DFT results

When a (111) film of TiH2 (about 8 Å thick, with Cl for the outermost H) is calculated with optB86b-vdW, the calculated band gap is 0.00 eV.